Computed values

Crystal	System	Method	Remark	Result
α-cristobalite SiO2(101) with 4.9 single silanols per nm²	reaction O-SiH2(NEt2)* + N2H4 → O-SiH2(NHNH2)* + HNEt2 (co-reactant's ligand exchange; following O-H* + SiH2(NEt2)2 → O-SiH2(NEt2)* + HNEt2; the grafted Si is bonded to one O of the surface), 1.63 nm² cell	transition-state theory on r2SCAN+rVV10	this method missed its lab check on barriers; a higher saddle may lie on the way; the products lie above the transition state	log10 of the pseudo-first-order rate constant (s⁻¹) for reaction of a free site with the gas at 1 Torr and 100 °C 1.6; log10 of the pseudo-first-order rate constant (s⁻¹) for reaction of a free site with the gas at 1 Torr and 200 °C 1.2; log10 of the pseudo-first-order rate constant (s⁻¹) for reaction of a free site with the gas at 1 Torr and 300 °C 0.9; log10 of the pseudo-first-order rate constant (s⁻¹) for reaction of a free site with the gas at 1 Torr and 400 °C 0.8; log10(k/s⁻¹) from the adsorbed state at 100 °C 2.3; log10(k/s⁻¹) from the adsorbed state at 200 °C 4.2
(2×1)-reconstructed Ge(100) surface with each dimer atom capped by a single Br	etch step (*Ge)2(*GeBr)GeBr + HF(g) → (*Ge)2(*GeBr)GeF + HBr(g) (HF replacing Br), 1.28 nm² surface cell	transition-state theory on HSE06-D3(BJ)//r2SCAN+rVV10 with a ωB97M-V cluster correction	r2SCAN+rVV10 missed its lab check on barriers	log₁₀[r(1 Torr, 25 °C)/s⁻¹] for reaction from the gas phase (r per free site) -15.1; log₁₀[r(1 Torr, 250 °C)/s⁻¹] for reaction from the gas phase (r per free site) -7.3; log₁₀[r(1 Torr, 600 °C)/s⁻¹] for reaction from the gas phase (r per free site) -3.1; log10(k/s⁻¹) for barrier crossing from the adsorbed state at 25 °C -8.4; log10(k/s⁻¹) for barrier crossing from the adsorbed state at 250 °C 0.7